First-principles data

At the B3LYP-D4/C-PCM with no outer waters level, [Ce(C$_2$H$_3$O$_2$)(OH)(H$_2$O)$_5$]+ in water (distorted dodecahedral, doublet, ligand bound by 2 carboxyl O; ligand, in any protonation state: acetate) shows a shortest Ce–O(carboxyl) bond length of 2.603 angstrom, a largest distance from Ce to a coordinated carboxyl O atom of 2.653 angstrom, a Ce–O(hydroxo) bond length of 2.207 angstrom, a shortest Ce–O$_w$ bond distance of 2.607 angstrom and a longest Ce–OH2 bond length of 2.631 angstrom.

At the B3LYP-D4/C-PCM with no outer waters level, the aqueous species Ce(C$_2$O$_4$)(H$_2$O)$_6$²⁺ (square antiprismatic, singlet, ligand bound by 2 carboxyl O; ligand, in any protonation state: oxalate) shows a shortest Ce–O(carboxyl) bond length of 2.251 angstrom, a largest distance from Ce to a coordinated carboxyl O atom of 2.256 angstrom, a shortest Ce–O$_w$ bond distance of 2.447 angstrom and a longest Ce–OH2 bond length of 2.480 angstrom.

According to B3LYP-D4/C-PCM with no outer waters, [Ce(C$_2$O$_4$)$_2$(H$_2$O)$_4$]- in aqueous media (dodecahedral, doublet, ligand bound by 4 carboxyl O; ligand, in any protonation state: oxalate) has a shortest Ce–O(carboxyl) bond length of 2.441 angstrom, a largest distance from Ce to a coordinated carboxyl O atom of 2.475 angstrom, a shortest Ce–O$_w$ bond distance of 2.638 angstrom and a longest Ce–OH2 bond length of 2.650 angstrom.